Simulation summary

DD-r2SCANH gives the V_{Mg}^× defect (site 1 of 2) in monoclinic ordered Mg0.5Zn0.5Se0.75Te0.25 (Cm, monoclinic) (32-site supercell) (remark: doubtful: the moment doesn't fit the electron count, so bands are partly filled on this k-mesh) a computed largest spacing between adjacent energy levels near the Fermi level of 2.109 eV, a computed occupied-unoccupied gap of 0.000 eV, a net magnetic moment of the simulation cell (spin only) of 1.5 Bohr magnetons and a maximum site-projected spin moment of 0.555 Bohr magnetons. r2SCAN meta-GGA predicts that the V_{Te}^× defect in hexagonal Sc3Sb2Te (P63/mmc, hexagonal) (pure-element reservoirs, 48-atom supercell) has a defect formation enthalpy ΔHf of 4.33 eV. r2SCAN+D3(BJ)-ATM predicts that orthorhombic Cu2GeSe3 (010) (Cmc21, orthorhombic) (10.1 Å slab) has an E_vac − E_CBM of 4.46 eV. DFT (PBEsol) predicts that hexagonal nickel niobium phosphide NiNbP2 (11-20) (P63/mmc, hexagonal) (8.4 Å slab) has a N(E) within ~0.2 eV of EF of 0.456 states/eV per atom. r2SCAN meta-GGA predicts that the V_{I}^× defect (site 1 of 2) in a sheet of TaOI2 (32-site supercell) (remark: doubtful) has a WF of 3.79 eV. r2SCAN+D3(BJ) gives full-Heusler AuBa2Sb (110) (11.5 Å slab) an ionization potential of 3.11 eV. DFT (PBEsol) predicts that monoclinic LuSeO3F (P21/m, monoclinic) has an average volume per atom of 15.8 A^3/atom. HSE06 hybrid DFT gives cubic ordered BaMg0.25Cd0.75 (Im-3m, cubic) a computed bandgap energy of 0.00 eV. HSE06 hybrid DFT predicts that Co substituting for W in CaWO4 (C2/c) (1 in 4) has a substitution energy of 9.71 eV. DFT (PBEsol) gives the B_{C} defect (site 1 of 3) in monoclinic GeSi12C3 (Cm, monoclinic) (1 out of 6) a substitution energy of -0.92 eV. r2SCAN meta-GGA predicts that the V_{Ba}^× defect (13-fold site) in tetragonal barium gallium silicide Ba5GaSi2 (I4/mcm, tetragonal) (32-site supercell) has a N(E) within ~0.4 eV of EF of 0.882 states/eV per atom. r2SCAN meta-GGA predicts that the Ti_{Si} defect in hexagonal WSi2 (P6222, hexagonal) (1 out of 18) has a substitution energy of 0.14 eV. r2SCAN+rVV10 gives a two-dimensional structure of monoclinic ordered MoSe0.5Te1.5 (Cm, monoclinic) (N = 2 layers) (remark: doubtful) an E_vac − E_CBM of 4.35 eV. PBEsol+D3 predicts that triclinic lithium tin lead iodide Li4SnPbI8 (P-1, triclinic) has a hole effective mass (harmonic mean over directions) of 0.549 m0. rMS-RPBEl gives tetragonal W-Ir-Rh compound W2IrRh (100) (I4/mmm, tetragonal) (3.9 Å slab) a N(E) within ~0.2 eV of EF of 0.898 states/eV per atom. MACE-MPA-0 (machine-learned potential) predicts that tetragonal barium zinc aluminum germanide BaZn2AlGe (100) (I4mm, tetragonal) (8.9 Å slab) has a surface energy σ of 0.68 J/m2. WC gives the V_{As}^× defect in trigonal MgAs2O6 (P-31m, trigonal) (pure-element reservoirs, 27-atom supercell) (remark: doubtful: it includes the strain energy of another functional's geometry) a defect formation enthalpy ΔHf of 10.64 eV. HSEsol gives the (11-20) surface of Co6PdNi (P3m1) (3.8 Å film) (remark: doubtful: the run may have ended in a false, metastable or unconverged electronic or spin state) a net magnetic moment μ of 1.75 μB per atom. SOGGA gives tetragonal Hf-Zr-Zn compound HfZr2Zn3 (110) (P4/mmm, tetragonal) (4.6 Å slab) (remark: doubtful: the cell's symmetry or starting geometry may have kept it from a lower structure) a N(E) within ~0.2 eV of EF of 1.516 states/eV per atom. HISS gives tetragonal barium magnesium oxide BaMgO2 (100) (P4/nmm, tetragonal) (7.8 Å slab) (remark: doubtful: it includes the strain energy of another functional's geometry) a surface energy σ of 0.96 J/m2. HSE06 hybrid DFT predicts that monoclinic ordered Mg0.25Hg0.25Zn0.375Cd0.125S (Pm, monoclinic) has an average volume per atom of 22.7 A^3/atom. DFT-LDA gives Sb substituting for Sn (site 2 of 3) in Ba2Rh3IrSn4 (P-4m2) (1 in 16) (remark: doubtful: it includes the strain energy of another functional's geometry) a substitution energy of -0.16 eV. r2SCAN meta-GGA gives a (110)-oriented slab of Ru-Rh-Ni-Al compound Ru2Rh2NiAl5 (≈8-Å-thick layer) a WF of 4.79 eV. r2SCAN+rVV10 gives rhombohedral AgMg2O6I (R3, rhombohedral) a computed largest spacing between adjacent energy levels near the Fermi level of 2.107 eV and a computed occupied-unoccupied gap of 1.109 eV. PBEsol+DMFT predicts that the Ti_{Cu}^× defect (4-fold site) in rhombohedral titanium copper sulfide Ti3Cu3S8 (R-3m, rhombohedral) (28-site supercell) has a largest paramagnetic-state d-shell local moment at long times of 0.157 Bohr magnetons and a largest instantaneous d-shell moment m_inst of 1.472 Bohr magnetons. r2SCAN+D3(BJ) predicts that orthorhombic titanium tantalum molybdenum sulfide Ti2TaMoS8 (Imm2, orthorhombic) has a N(E) within ~0.4 eV of EF of 0.365 states/eV per atom. r2SCAN meta-GGA gives monoclinic HgCsBrI2 (010) (P21/m, monoclinic) (6.7 Å slab) an E_vac − E_CBM of 3.56 eV. r2SCAN+rVV10 gives a two-dimensional structure of monoclinic thallium rhenium bromide Tl2ReBr6 (C2/m, monoclinic) (N = 2 layers) (remark: not the ground state; doubtful) a hole effective mass (harmonic mean over directions) of 1.732 m0. r2SCAN+D3(BJ) predicts that trigonal Y2CF2 (P-3m1, trigonal) has an average volume per atom of 14.6 A^3/atom. HSE06 hybrid DFT predicts that a (11-20) film of Mg2LaZn2Sn2 (about 9 Å thick (on the ordered crystal's own axes), with In for the outermost Mg) has a WF of 3.85 eV. BLYP predicts that a neutral Si vacancy (site 7 of 8) in SnSi8C (Cm) (30-atom cell, from the pure elements) (remark: doubtful: it includes the strain energy of another functional's geometry) has a defect formation enthalpy ΔHf of 0.84 eV. DFT (PBEsol) predicts that tetragonal tantalum niobium selenide Ta4NbSe4 (I4/m, tetragonal) has an average volume per atom of 18.1 A^3/atom.